crystal; symmetry; case; functional; result
Zn2CoNi; C2/m, monoclinic; -; SevenNet-l3i5 (machine-learned potential); "VRH shear modulus G 44.50 GPa; modulus of elasticity (Hill average) 119.5 GPa; ν_H 0.342; polycrystalline longitudinal sound velocity 4.694 km s⁻¹; transverse sound velocity v_t of the polycrystalline aggregate 2.299 km s⁻¹; θ_D from elastic constants 333.5 K"
ScPS2; Cm; -; r2SCAN meta-GGA; "wavenumber of the lowest-lying optical phonon at the Brillouin zone centre (negative if imaginary) 94.28 cm^-1; mean clamped-ion dielectric constant 6.260; directionally averaged long-wavelength refractive index 2.502"
Li2PbF6; P-31m, trigonal; -; revTPSS; V/N 11.5 Å^3/atom
Mg3Sn3S2Se4; P-3m1, trigonal; -; PET-OMAD-S (machine-learned potential); V/N 22.1 Å^3/atom
VTlF3; Pm-3m, cubic; -; PBEsol+DMFT; "largest persistent d-electron local moment in the paramagnet 2.961 μ_B; largest instantaneous d-shell moment m_inst 2.998 μ_B"
Mo3WO12; P1, triclinic; +1.5% biaxial strain parallel to (001); HISS+SOC; V/N 13.6 Å^3/atom
Ba2Mg2P2O; I4/mmm, tetragonal; -; WC; calculated direct gap E_g,dir 0.387 eV
GaAl2Sb3; I-4m2, tetragonal; under 1.5 GPa pressure; MS0; V/N 28.8 Å^3/atom
PtNi4; I4/m, tetragonal; -4.5% [110] uniaxial strain, lateral dimensions fixed; N12; net spin moment 0.53 μB per atom
Sc4As3Te; Cmmm; -; MACE-MPA-0 (machine-learned potential); E_form -1.34 eV/atom
TiMo2Si2C5; R3m, rhombohedral; -2% biaxial strain parallel to (0001); DFT (PBEsol); wavenumber of the lowest-lying optical phonon at the Brillouin zone centre (negative if imaginary) 28.74 cm^-1
Ti3Pd5; P4/mmm, tetragonal; +3% biaxial strain parallel to (001); MACE-MPA-0 (machine-learned potential); wavenumber of the lowest-lying optical phonon at the Brillouin zone centre (negative if imaginary) 52.36 cm^-1